HSE06 gives Na$_2$AuCoO$_4$(010) in No. 38 (9.0 Å thick film) (remark: not the ground state) an ionization potential of 5.65 eV.
optB86b-vdW gives a 2D sheet of Sn$_2$PtS$_6$ in No. 12 (N = 2 layers) an ionization potential of 6.43 eV.
r2SCAN+D3(BJ) gives KLiRhF$_6$(11-20) in No. 149 (7.8 Å thick film) an ionization potential of 7.18 eV.
TASK predicts that Na$_2$TiO$_3$(001) in No. 15 (10.0 Å thick film) has an ionization potential of 5.10 eV.